DFT results

titanium tungsten oxide TiWO$_5$ (P$\bar{1}$) | r²SCANh | ΔE$_f$: -2.7 eV/atom
Bi2SnS4 (Pnma) | HSE06 hybrid DFT | computed minimum direct band gap: 1.35 eV | volumetric mass density: 5.96 g/cm³ | energy above the convex hull of competing phases: 23 meV/atom
KCu2Se2 (I4/mmm) | r2SCAN meta-GGA | ΔE$_f$: -0.6 eV/atom
potassium cadmium trichloride (Pnma), gap: HSE06, wavelength: 589, thickness: 500 | r²SCAN+rVV10 | computed Kane energy at the minimum direct band gap: 2.04 eV